Formula  Case  Theory  Remark  Quadrupole coupling C_Q of ⁶⁷Zn [MHz]
amorphous InGaZnO4 (cooled at 270 K/ps)  Zn atom (bonded to 4 O; 3.73 Å from the defect) at an O vacancy holding two H (charge 0; as two H on metals; the missing O was bonded to 2 Ga and 1 Zn; nearest metals Zn at 1.8 Å, Ga at 2.0 Å, Ga at 2.2 Å, In at 3.6 Å and Zn at 3.7 Å)  HSE06 on r2SCAN geometries  such values missed their lab check; a learned potential made the glass; includes a lasting rearrangement of the glass  28.7